Task: estimate the N12-SX result for monoclinic Hf$_{2}$TeSe (No. 7) (remark: doubtful: it includes the strain energy of another functional's geometry).
Answer: energy of mixing from HfSe and HfTe in the I41md structure 70.27 meV/atom